Calculated properties

1. 1T-NbTe2 (P-3m1), Sn substituting for Te, 5.56% Sn: r2SCAN+D3(BJ) (remark: doubtful: the cells may differ in a second way, such as a distortion that only some of them made, so their differences needn't come from the stated change) DOS within ~0.4 eV of EF 0.460 states/eV per atom
2. Ti3Nb2 (I4/mmm), (001) surface, 14.5 Å film: r²SCAN mean distance to the closest neighbouring atom 2.810 Å, distance between the top and bottom atomic planes of the slab 13.00 Å, shortest nearest-neighbor distance 2.782 Å
3. Sc₅C (R-3m): HSE calculated energy gap 0.0 eV
4. CaPtZnAl₂ (I4mm), neutral O interstitial defect, 25-atom cell, from the pure elements: r²SCAN formation energy E_f -3.6 eV
5. Pt₂CuAl (P4/mmm), substitutional Ga impurity at the Cu site, 1 in 8: r²SCAN lattice constant a 3.970 Å, lattice parameter c 3.514 Å, average of the 12 shortest interatomic distances from the doping site 2.721 Å, relative change in mean atomic volume 0.677 %
6. YbAuIn (P-62m), (10-10) slab, 20.2 Å film: EV93 electron work function 2.8 eV
7. monoclinic lanthanum tantalate, substitutional Cd impurity at the Ta site, 1 in 4: mBEEF (remark: doubtful: the moment doesn't fit the electron count, so bands are partly filled on this k-mesh) M_tot per cell 1.836 μ_B, largest single-site spin moment (m_max) 0.615 μ_B
8. ZnO (zinc oxide) (Pnma), (1 0 0) slab, 19.8 Å film: MACE-MPA-0 (machine-learned potential) surface energy γ 0.7 J/m2
9. Hf₂SnS₅Se (Cm), ultrathin sheet, 1 layer: r2SCAN+D3(BJ) VBM depth below vacuum 6.6 eV
10. Mo5S3Se7 (Cm): rVV10 (remark: doubtful) me* 0.68 mₑ
11. HfZrTa₂Si₂ (I4mm): r²SCAN calculated energy gap 0.0 eV
12. BaRu₂As₂, (101)-oriented film, about 8 Å thick (on the ordered crystal's own axes): GGA-PBEsol lattice constant a 4.146 Å, cell length b 12.74 Å, mean distance to the closest neighbouring atom 2.590 Å, height difference Δz between the highest and lowest atoms 6.657 Å
13. Hf₃IrAu₂Al₃ (P-62m), (10-10) slab, 5.8 Å film: r2SCAN+SOC calculated energy gap 0.0 eV
14. Hf2AlN MAX phase (P63/mmc): r2SCAN+SOC DOS within ~0.4 eV of EF 0.327 states/eV per atom
15. Mg₅La₆Ag (Cmmm), (0 1 0) slab, 16.5 Å film: GGA-PBEsol surface energy γ 0.9 J/m2
16. SnGeBi₄Te₈ (Cm): rev-vdW-DF2 V/N 33 Å³/atom
17. SrIrSiGe₂ (Fmm2): GGA-PBEsol DOS within ~0.4 eV of EF 0.364 states/eV per atom, energy of mixing ΔE_mix (reference states: SrIrGe₃ and SrIrSi₃, both in space group I4mm) 17.44 meV atom⁻¹
18. PbBiSbO₆ (P312): HSE direction-averaged hole mass mh (harmonic mean) 0.628 mₑ, Voigt–Reuss–Hill shear modulus 41.76 GPa, Young's modulus E in the Hill approximation 109.4 GPa, highest Γ-point phonon frequency of the simulation cell 658.1 cm^-1, energy of mixing ΔE_mix (reference states: PbSb₂O₆ and PbBi₂O₆, both in space group P-31m) 4.922 meV atom⁻¹, ν (Hill average) 0.310
19. Ga₂Al₃BSb₂As₄ (Cm): GGA-PBEsol energy of mixing ΔE_mix (reference states: Ga₂Al₃BAs₆ and Ga₂Al₃BSb₆, both in space group Cm) 43.47 meV atom⁻¹
20. Sc2Pt4AlSi (Amm2), Zn substituting for Pt (next to 2 Al, 4 Pt, 4 Sc and 1 Si), 1 in 24: r²SCAN DOS within ~0.4 eV of EF 0.297 states/eV per atom
21. TiW₄ (I4/m), (1 1 0) slab, 14.9 Å film: EAM (force field) surface energy γ 3.2 J/m2
22. CsVP₂S₇ (C2): HSE calculated largest energy gap near the Fermi level 2.360 eV, calculated energy of the lowest unoccupied state relative to the highest occupied state 2.360 eV, largest single-site spin moment (m_max) 1.843 μ_B
23. UHg2 (P6/mmm), (10-10) surface, 13.2 Å film: PBEsol+SOC DOS within ~0.2 eV of EF 1.870 states/eV per atom, largest single-site spin moment (m_max) 2.815 μ_B, magnitude of the largest atomic orbital magnetic moment 2.089 μ_B
24. ZrTa₂C₃ (C2/c), neutral vacant Ta site (site 1 of 2), 36-atom cell, from the pure elements: PET-MAD-S 1.6 (machine-learned potential) formation energy E_f 5.3 eV